Calculated properties

CoCuGa3 (space group P3m1) / LDA / density of electronic states g(E) within roughly 0.2 eV on either side of the Fermi level: 0.294 states/eV per atom
In2CO (space group R-3m), -2.4% strain along [0001], no Poisson relaxation / PBE / density of electronic states g(E) within roughly 0.2 eV on either side of the Fermi level: 0.185 states/eV per atom / average electron speed at the Fermi level: 4.775 10⁵ m/s / strain energy per atom: 5.878 meV per atom / uniaxial tensile stress (negative in compression): -5.516 GPa
Zr2TiC (space group P63/mmc), +1.6% biaxial strain in the (0001) plane / PBE / density of electronic states g(E) within roughly 0.2 eV on either side of the Fermi level: 0.628 states/eV per atom
LaBi (space group Fm-3m) / r2SCAN+rVV10 / density of electronic states g(E) within roughly 0.2 eV on either side of the Fermi level: 0.093 states/eV per atom